DFT results

## S3 Se2 Te1 Zn6 (Cm), neutral antisite tellurium on the selenium sublattice (Te_Se) (site 1 of 2), 36-atom supercell, referenced to the pure elements
DFT (LDA) results
remark: doubtful: it includes the strain energy of another functional's geometry
formation energy: 0.69 eV

## CaSc4Se5 (C2/m), neutral Ca-on-Sc antisite (site 1 of 2), 30-atom cell, from the pure elements
OFR2 results
remark: doubtful: it includes the strain energy of another functional's geometry
formation energy: -0.59 eV

## Mn1 Ni4 Pd1 (F-43m), neutral interstitial nitrogen atom (N_i), 24-atom supercell, referenced to the pure elements
DFT (PBEsol) results
formation energy: 0.48 eV

## Ag2 Li1 S4 Sb1 (I-4), neutral sulfur-site vacancy (V_S), 32-atom supercell, referenced to the pure elements
DFT (PBEsol) results
formation energy: 0.59 eV

## Ca2 Pt3 Sb1 (R-3m), neutral antisite antimony on the calcium sublattice (Sb_Ca), 24-atom supercell, referenced to the pure elements
hybrid DFT (HSE06) results
remark: doubtful: it includes the strain energy of another functional's geometry
formation energy: 1.74 eV

## As2 Be1 K4 (R-3m), neutral beryllium-site vacancy (V_Be), 49-atom supercell, referenced to the pure elements
r2SCAN+D3(BJ) results
remark: doubtful: it includes the strain energy of another functional's geometry
formation energy: 1.40 eV

## Al5PSb4 (Imm2), neutral Sb-on-Al antisite (next to 2 P and 2 Sb), 70-atom cell, from the pure elements
DFT (PBEsol) results
formation energy: 1.23 eV

## Fe1 Ni1 Pd2 (P2/m), neutral antisite nickel on the palladium sublattice (Ni_Pd) (next to 2 Fe, 4 Ni and 6 Pd), 32-atom supercell, referenced to the pure elements
DFT (PBEsol) results
formation energy: 0.10 eV

## Ge6 Hf1 Ti1 W1 (P2), neutral hafnium-site vacancy (V_Hf), 36-atom supercell, referenced to the pure elements
SevenNet-l3i5 (machine-learned potential) results
formation energy: 2.40 eV

## Cd1 Mg4 Se6 Zn1 (P2/m), neutral magnesium-site vacancy (V_Mg) (site 1 of 2), 24-atom supercell, referenced to the pure elements
optPBE-vdW results
remark: doubtful: it includes the strain energy of another functional's geometry
formation energy: 3.73 eV

## Au1 Sb1 Sn1 (F-43m), neutral antisite tin on the gold sublattice (Sn_Au), 24-atom supercell, referenced to the pure elements
hybrid DFT (HSE06) results
remark: doubtful: it includes the strain energy of another functional's geometry
formation energy: 0.96 eV

## Ir1 Rh1 Si1 Zn1 (F-43m), neutral antisite silicon on the iridium sublattice (Si_Ir), 64-atom supercell, referenced to the pure elements
DFT (PBEsol) results
remark: doubtful
formation energy: 2.29 eV

## Hf1 Sb1 Ti1 (P4/nmm), neutral hafnium-site vacancy (V_Hf), 24-atom supercell, referenced to the pure elements
DFT (r2SCAN) results
formation energy: 1.78 eV

## C2 Ga1 Ti4 (Cmcm), neutral titanium-site vacancy (V_Ti) (4-fold site), 42-atom supercell, referenced to the pure elements
hybrid DFT (HSE06) results
remark: doubtful: it includes the strain energy of another functional's geometry
formation energy: 6.75 eV

## double perovskite Ca2MnWO6, neutral oxygen-site vacancy (V_O) (next to 1 Ca, 1 Mn and 1 W), 40-atom supercell, referenced to the pure elements
DFT (r2SCAN) results
remark: not the ground state; doubtful
formation energy: 5.98 eV

## As3 Ga8 P3 Sb2 (Amm2), neutral arsenic-site vacancy (V_As) (site 1 of 2), 32-atom supercell, referenced to the pure elements
hybrid DFT (HSE06) results
remark: doubtful: it includes the strain energy of another functional's geometry
formation energy: 3.16 eV

## P1 Pt3 Se4 Y8 (R-3m), neutral yttrium-site vacancy (V_Y) (next to 1 P, 2 Pt and 3 Se), 32-atom supercell, referenced to the pure elements
r2SCAN+SOC results
remark: doubtful: it includes the strain energy of another functional's geometry
formation energy: 3.13 eV

## Pd3NiSb8 (R-3), neutral C interstitial, 24-atom cell, from the pure elements
DFT (r2SCAN) results
formation energy: 3.49 eV

## Cu1 O4 Se1 (C2/c), neutral selenium-site vacancy (V_Se), 36-atom supercell, referenced to the pure elements
PET-OMat-S (machine-learned potential) results
formation energy: 3.51 eV

## Cu1 Mg2 Sc2 (I4/mmm), neutral magnesium self-interstitial (Mg_i), 25-atom supercell, referenced to the pure elements
SCAN+rVV10 results
remark: doubtful: it includes the strain energy of another functional's geometry
formation energy: 1.92 eV

## Nb1 O8 Ti3 (Pmm2), neutral antisite niobium on the titanium sublattice (Nb_Ti) (site 1 of 3), 24-atom supercell, referenced to the pure elements
DFT (r2SCAN) results
formation energy: 2.32 eV

## Nb14WZn (P4/mmm), neutral Nb vacancy (site 2 of 5), 32-atom cell, from the pure elements
PET-MAD-S 1.6 (machine-learned potential) results
formation energy: 2.30 eV

## Al1 Ga4 Sb5 (Cm), neutral gallium-site vacancy (V_Ga) (site 3 of 4), 30-atom supercell, referenced to the pure elements
DFT (PBEsol) results
remark: doubtful
formation energy: 1.89 eV

## Cd5 Hg1 S3 Se3 (P3m1), neutral cadmium self-interstitial (Cd_i), 36-atom supercell, referenced to the pure elements
TPSS results
remark: doubtful: it includes the strain energy of another functional's geometry
formation energy: 0.90 eV

## Nb1 Ru6 Ta2 Ti3 (I4mm), neutral antisite tantalum on the titanium sublattice (Ta_Ti) (site 2 of 3), 24-atom supercell, referenced to the pure elements
MACE-MPA-0 (machine-learned potential) results
formation energy: 1.05 eV

## MgSc2RuC (P4/mmm), neutral Mg vacancy, 30-atom cell, from the pure elements
r2SCAN+SOC results
remark: doubtful: it includes the strain energy of another functional's geometry
formation energy: 1.31 eV

## Ag5 In4 (P-1), neutral silver-site vacancy (V_Ag) (next to 6 Ag and 6 In), supercell size: 36 atoms, chemical potential limit: In-rich
DFT (LDA) results
remark: doubtful: it includes the strain energy of another functional's geometry
formation energy: 0.56 eV

## cubic CsCdCl3 (Pm-3m), neutral cesium-site vacancy (V_Cs), 35-atom supercell, referenced to the pure elements
MACE-MPA-0 (machine-learned potential) results
formation energy: 4.85 eV

## Ag1 Ga4 Zn5 (R-3m), neutral silver-site vacancy (V_Ag), 40-atom supercell, referenced to the pure elements
DFT (r2SCAN) results
formation energy: 0.90 eV

## Nb1 O9 Sr3 Ti2 (P-3m1), neutral oxygen-site vacancy (V_O) (next to 2 Ti), 30-atom supercell, referenced to the pure elements
r2SCAN+D3(BJ)-ATM results
formation energy: 6.68 eV

## In3 Mg2 Rh1 (Pmma), neutral interstitial nitrogen atom (N_i), 24-atom supercell, referenced to the pure elements
r2SCAN+D3(BJ)-ATM results
formation energy: 1.29 eV

## Fe3 Si1 (P4/mmm), neutral silicon-site vacancy (V_Si), supercell size: 32 atoms, chemical potential limit: Fe-rich
DFT (r2SCAN) results
remark: doubtful: it includes the strain energy of another functional's geometry
formation energy: 1.71 eV